[DFT-LDA] S4TeZr (P2/m), applied [100]–[010] shear of +5.4%: lowest zone-center optical phonon frequency (negative if imaginary) = 55.20 cm⁻¹
[PET-OMat-S (machine-learned potential)] HfZrC (Pmn21): lowest zone-center optical phonon frequency (negative if imaginary) = 51.44 cm⁻¹
[PBEsol+D3(BJ)] antifluorite magnesium silicide, ε_biax = +1.5% in the (110) plane: lowest zone-center optical phonon frequency (negative if imaginary) = 256.6 cm⁻¹
[HSE06+D3(BJ)] PtSSe (C2/m), ε_biax = +2.4% in the (100) plane: lowest zone-center optical phonon frequency (negative if imaginary) = 103.3 cm⁻¹
[DFT (PBEsol)] InLaLi2O4 (I-42m): lowest zone-center optical phonon frequency (negative if imaginary) = 152.0 cm⁻¹, average high-frequency dielectric constant = 4.421, direction-averaged n(0) = 2.103, signed birefringence (n_ε − n_ω) = 0.015
[DFT (PBEsol)] Zr5TaIr2 (P-4m2): lowest zone-center optical phonon frequency (negative if imaginary) = 85.02 cm⁻¹
[hybrid DFT (HSE06)] Cs2Se3Ti (Cmcm), ε_biax = -1% in the (010) plane: lowest zone-center optical phonon frequency (negative if imaginary) = 25.52 cm⁻¹
[PET-MAD-S 1.6 (machine-learned potential)] Ga2NP (P3m1): lowest zone-center optical phonon frequency (negative if imaginary) = 71.11 cm⁻¹
[DFT (r2SCAN)] CuIO6Sr (P312), +1.5% [1-100] uniaxial strain: lowest zone-center optical phonon frequency (negative if imaginary) = 121.1 cm⁻¹
[GFN1-xTB (tight binding)] ordered Si0.5Ge0.5 (P3m1), +4.5% (0001) biaxial strain, out-of-plane dimension fixed: lowest zone-center optical phonon frequency (negative if imaginary) = 49.30 cm⁻¹
[SevenNet-l3i5 (machine-learned potential)] GePdTe (F-43m): lowest zone-center optical phonon frequency (negative if imaginary) = 81.57 cm⁻¹
[PET-OMat-S (machine-learned potential)] MgPt2ScSr (I-4m2): lowest zone-center optical phonon frequency (negative if imaginary) = 86.10 cm⁻¹